Computed values

Formula; Space group; Theory; Remark; Result
Pt3Pb2Se2; Cmcm; DFT-r2SCAN; -; "absorption of a small sphere in water (400 to 700 nm) 13 μm²/μm³; absorption of a small sphere in water (700 to 1350 nm) 5.2 μm²/μm³"
Zn6Hf2Sc; #191; DFT-r2SCAN; -; states at the Fermi level 0.51 per eV per atom
SrAu4In4; P42/nmc; DFT-r2SCAN; -; "mean Bader charge (Sr) 1.52 e; mean Bader charge (Au) -0.95 e; mean Bader charge (In) 0.57 e"
AgCu8Ca3; #160; DFT-r2SCAN; metallic, and in good metals electrons carry most of the heat; "bulk over shear modulus 3.22; longitudinal sound speed 4.27 km/s; transverse sound speed 2.00 km/s; mean sound speed 2.25 km/s; Debye temperature 266 K; minimum lattice thermal conductivity 0.72 W/(m K)"